LiPrO2 (space group P21/c), Zr incorporated on the Pr sublattice, at the allowed chemical potentials that minimize its formation energy / r2SCAN with HSE06 band edges (remark: further charges may be stable) / E_form at the VBM (q = +1): -2.88 eV / E_form at the VBM (q = 0): 1.26 eV / E_form at the VBM (q = -1): 6.41 eV
BaSi2P2 (space group P42mc), P vacancy, in the growth that favours it most / r2SCAN with HSE06 band edges / E_form at the VBM (q = +3): 1.82 eV / E_form at the VBM (q = +2): 1.57 eV / E_form at the VBM (q = +1): 1.31 eV / E_form at the VBM (q = 0): 1.88 eV / E_form at the VBM (q = -1): 2.74 eV
Cu2HgSiSe4 (space group Pmn21), Cu on Si's site, in the growth that favours it most / r2SCAN with HSE06 band edges (remark: further charges may be stable) / E_form at the VBM (q = -2): 2.46 eV / E_form at the VBM (q = -3): 3.95 eV
delafossite AgInO2 (space group R-3m), Ni on In's site, in equilibrium with the phases into which the crystal would decompose / r2SCAN with HSE06 band edges / E_form at the VBM (q = +1): -0.06 eV / E_form at the VBM (q = 0): 0.68 eV / E_form at the VBM (q = -1): 1.89 eV